Q: What does r2SCAN give for InBiSe2 in R3m?
A: The energy of formation is -0.4 eV per atom.